First-principles data

| Crystal | Space group | Method | Result |
|---|---|---|---|
| monoclinic Hg₂K₂ORb₂ | C2/m, No. 12 | r²SCAN | interband ε2 (3 eV) 2.1; interband ε2 (5 eV) 2.3 |
| tetragonal CuSb₂Sm | P4/nmm, No. 129 | r²SCAN | interband ε2 (3 eV) 18; interband ε2 (5 eV) 8.6 |
| orthorhombic CoFeNiV | Pmmm, No. 47 | r²SCAN | interband ε2 (0.5 eV) 42; interband ε2 (0.75 eV) 35; interband ε2 (1 eV) 28; interband ε2 (1.25 eV) 34; interband ε2 (1.5 eV) 41; interband ε2 (2 eV) 48 |
| monoclinic In₇La₃Zn₄ | C2/m, No. 12 | r²SCAN | interband ε2 (0.5 eV) 70; interband ε2 (0.75 eV) 47; interband ε2 (1 eV) 41; interband ε2 (1.25 eV) 35; interband ε2 (1.5 eV) 33; interband ε2 (2 eV) 24 |
| monoclinic Ni₂Y₄Zn₅ | P2/m, No. 10 | r²SCAN | interband ε2 (0.5 eV) 102; interband ε2 (0.75 eV) 50; interband ε2 (1 eV) 32; interband ε2 (1.25 eV) 26; interband ε2 (1.5 eV) 22; interband ε2 (2 eV) 15 |
| orthorhombic PdSn₃ | Cmce, No. 64 | r²SCAN | interband ε2 (0.5 eV) 111; interband ε2 (0.75 eV) 79; interband ε2 (1 eV) 62; interband ε2 (1.25 eV) 52; interband ε2 (1.5 eV) 45; interband ε2 (2 eV) 34 |
| cubic Ir₂Zn₁₁ | I4̄3m, No. 217 | r²SCAN | interband ε2 (3 eV) 19; interband ε2 (5 eV) 10 |
| orthorhombic AgAu₂InMg₂Y₃ | Amm2, No. 38 | r²SCAN | interband ε2 (0.5 eV) 44; interband ε2 (0.75 eV) 36; interband ε2 (1 eV) 31; interband ε2 (1.25 eV) 29; interband ε2 (1.5 eV) 23; interband ε2 (2 eV) 19 |